Computed values

Crystal & System & Method & Remark & Isotropic ¹¹⁹Sn hyperfine coupling constant A_iso [MHz] & Axial component b of the tin-119 hyperfine tensor (A∥ = A_iso + 2b) [MHz] \\
\hline
rutile SnO₂ & Ag_Sn center, charge 0, spin 1/2, about C2h symmetry, nucleus: Sn with 6 O at 2.02 to 2.07 Å, 3.74 Å from the atom with the most spin, mean of 2 alike & PBEsol on HSE06 geometries & the isotropic part lacks core polarization & 24.9 & -5.08 \\